Computed values

r²SCAN run on orthorhombic ZnSiAsP (I2₁2₁2₁), calculated at 300 K finished: a-axis lattice thermal conductivity of a single 100 nm grain = 6.7 W/(m K), b-axis lattice thermal conductivity of a single 100 nm grain = 6.6 W/(m K), single-grain lattice thermal conductivity κl (c axis, 100 nm grain) = 5.4 W/(m K)